LDA on rescaled PBEsol geometries predicts that the step edge parallel to [1-10] between (110) terraces of Cu [Fm-3m, No. 225] (unreconstructed, one layer high) (remark: the same calculation in r2SCAN+rVV10 missed its lab check; not converged with the slab's thickness or the k-mesh) has an isolated-step energy per unit length (extrapolated from terrace widths of 5.4 to 16.1 Å) of 1.8 meV/Å.